According to r²SCAN, Ag2ZnSiSSe3 [Cm] (-2.4% biaxial strain in the (001) plane) has an electron effective mass of 0.17 m_e. According to LDA, D0c AlPt3 has a density of states within about 0.4 eV of the Fermi level of 0.523 states/eV per atom. At the SevenNet-0 (machine-learned potential) level, Au7PtTi [No. 44] (remark: doubtful: it relaxed to a cell whose proportions differ from the given one's by over 8%) shows a bulk modulus of 144 GPa. According to r2SCAN+D3(BJ), LaFI2 [No. 160] has a calculated smallest direct gap of 3.043 eV. According to r²SCAN, W4VGe3 [No. 140] (ε_biax = -0.75% in the (001) plane) has a volume of 14.6 Å³/atom. According to PET-OMat-S (machine-learned potential), PtCo2Hf2 [No. 127] has a shear modulus (Hill average) of 49.82 GPa, a Young's modulus (Hill average) of 136.7 GPa, an elastic constant C11 of 242.4 GPa, an elastic constant C12 of 156.0 GPa, an elastic constant C13 of 154.2 GPa and an elastic constant C33 of 197.5 GPa. According to PBEsol, Sn3P4 [P-43m] (+1.6% biaxial strain in the (111) plane, other dimensions held) has an electron effective mass of 0.31 m_e. According to PBEsol, SnSc2MgO6 [No. 146] has a lattice constant a of 5.296 Å, a lattice constant c of 14.18 Å, a density of 4.758 g/cm³ and a mean distance to the nearest neighbour of 2.049 Å.